{"formula": "FePd9Ag2", "sg": "P4/mmm", "xc": "r2SCAN with spin–orbit coupling", "Fe orbital moment for magnetization along the a axis [μ_B]": 0.063}
{"formula": "Mo2FeNi3", "sg": "P63/mmc", "xc": "r2SCAN with spin–orbit coupling", "m_orb(Fe) for M ∥ c [μ_B]": 0.048, "Fe orbital moment for magnetization along the a axis [μ_B]": 0.050}
{"formula": "FeRu4Al5", "sg": "P4/mmm", "xc": "r2SCAN with spin–orbit coupling", "Fe orbital moment for magnetization along the a axis [μ_B]": 0.056}
{"formula": "V2GaN", "sg": "P63/mmc", "xc": "r2SCAN with spin–orbit coupling", "V orbital moment for magnetization along the a axis [μ_B]": -0.013}
{"formula": "LaMnCo2", "sg": "R-3m", "xc": "r2SCAN with spin–orbit coupling", "m_orb(Mn) for M ∥ c [μ_B]": 0.036, "Mn orbital moment for magnetization along the a axis [μ_B]": -0.003}
{"formula": "Pt2FeAl", "sg": "I4/mmm", "xc": "r2SCAN with spin–orbit coupling", "m_orb(Pt) for M ∥ c [μ_B]": 0.037, "m_orb(Fe) for M ∥ c [μ_B]": 0.052, "m_orb(Al) for M ∥ c [μ_B]": -0.001, "Fe orbital moment for magnetization along the a axis [μ_B]": 0.032, "Al orbital moment for magnetization along the a axis [μ_B]": -0.002}
{"formula": "Li2CrVO4", "sg": "C2/m", "xc": "r2SCAN with spin–orbit coupling", "orbital contribution to the Cr magnetic moment with spins oriented along [1 0 −0.86] [μ_B]": -0.022, "orbital contribution to the V magnetic moment with spins oriented along [1 0 −0.86] [μ_B]": -0.029}
{"formula": "RbBaCrH6", "sg": "F-43m", "xc": "r2SCAN with spin–orbit coupling", "m_orb(Cr) for M ∥ c [μ_B]": -0.017, "Cr orbital moment for magnetization along the a axis [μ_B]": -0.017}
{"formula": "TaCoIr", "sg": "P63/mmc", "xc": "r2SCAN with spin–orbit coupling", "m_orb(Co) for M ∥ c [μ_B]": 0.009}
{"formula": "Y2HfCo9", "sg": "R-3m", "xc": "r2SCAN with spin–orbit coupling", "m_orb(Y) for M ∥ c [μ_B]": -0.014, "m_orb(Hf) for M ∥ c [μ_B]": -0.045, "Y orbital moment for magnetization along the a axis [μ_B]": -0.016, "Hf orbital moment for magnetization along the a axis [μ_B]": -0.045}
{"formula": "V2Te3", "sg": "R-3c", "xc": "r2SCAN with spin–orbit coupling", "m_orb(Te) for M ∥ c [μ_B]": 0.025, "Te orbital moment for magnetization along the a axis [μ_B]": 0.023}
{"formula": "CaMnO2Cl", "sg": "C2/m", "xc": "r2SCAN with spin–orbit coupling", "orbital moment μL of Mn with magnetisation parallel to [304] [μ_B]": -0.019, "m_orb(Mn) for M ∥ b [μ_B]": -0.006}
{"formula": "FeIr5", "sg": "Cmmm", "xc": "r2SCAN with spin–orbit coupling", "Fe orbital moment for magnetization along the a axis [μ_B]": 0.089, "m_orb(Fe) for M ∥ b [μ_B]": 0.091}
{"formula": "HfCrIn5", "sg": "P4/mmm", "xc": "r2SCAN with spin–orbit coupling", "Cr orbital moment for magnetization along the a axis [μ_B]": -0.006}
{"formula": "VCr2Ga", "sg": "Ama2", "xc": "r2SCAN with spin–orbit coupling", "orbital contribution to the V magnetic moment with spins oriented along [−0.82 1 0] [μ_B]": -0.021}
{"formula": "VNiPd2", "sg": "I4/mmm", "xc": "r2SCAN with spin–orbit coupling", "orbital moment μL of V with magnetisation parallel to [110] [μ_B]": 0.009}